Simulation summary

Calculations on a surface Si atom (bonded to H and 3 Si; 1.2 Å below the adsorbate-free surface's top heavy atom) beside reacted HF (split into F (on Si) and H (on Si)) on bare 2×2 adatom–rest-atom reconstructed (111) face of Si (adsorbed at a surface density of 0.65 × 10¹⁴ per cm²) with r2SCAN on r2SCAN+rVV10 geometries (remark: the real surface's full reconstruction is left out; other products may be lower) yield a Bader atomic charge q(Si) in the electronic ground state of 0.67 e and a Bader atomic charge q(Si) in the core-hole final state, hole charge counted of -0.70 e.
With r2SCAN, we obtain for O$_\text{C}$–Sc$_\text{Si}$ in 4H-silicon carbide (4H host, complex of charge -1 spanning the C site (4 Si atoms 1.88–1.90 Å away) and the Si site (4 C atoms 1.88–1.89 Å away)) a Si Bader charge (mean of 3 atoms, 3.6 Å from defect centre) of 2.73 e, a C Bader charge (mean of 2 atoms, 3.6 Å from defect centre) of -2.75 e and a QTAIM charge of a single Si atom 4.2 Å away from the defect centre of 2.75 e.